formula & space group & system & method & remark & result \\
\hline
InGaAl8As4P6 & Pm & (001) in-plane biaxial strain of +0.75% & r2SCAN meta-GGA & - & calculated direct band gap 1.762 eV \\
Pb$_{2}$Zn$_{2}$S$_{3}$Te & #38 & P = 2 GPa & HSE06 hybrid DFT & - & a 4.067 Å; unit-cell parameter b 9.035 Å; c lattice constant 11.69 Å; ρ$_{calc}$ 5.944 g/cm3; mean distance to the closest neighbouring atom 2.522 Å; minimum distance from Pb to its nearest neighbors 2.776 Å \\
PdRu$_{5}$Ge$_{3}$ & #38 & - & r2SCAN meta-GGA & - & volume 14 Å^3/atom \\
BaAl$_{2}$In$_{2}$O$_{7}$ & #176 & P = 4.5 GPa & TASK & doubtful & orientationally averaged effective hole mass (harmonic average) 2.021 mₑ \\
In$_{4}$CuO$_{7}$ & #12 & at the lattice parameters of Y$_{4}$CuO$_{7}$ & DFT-LDA & - & electronic density of states near the Fermi level (within about 0.4 eV) 0.077 states/eV per atom \\
TaCoSi & #62 & - & DFT (PBEsol) & - & K$_{0}$ 251 GPa \\
MgAgScSe$_{3}$ & #8 & at the lattice parameters of MgAgGaSe$_{3}$ & r2SCAN meta-GGA & - & calculated band gap E$_{g}$ 1.9 eV \\
NaBaHgBi & F-43m & +1.5% biaxial strain in the (111) plane, other dimensions held & SCAN0 & - & calculated band gap E$_{g}$ 1.7 eV \\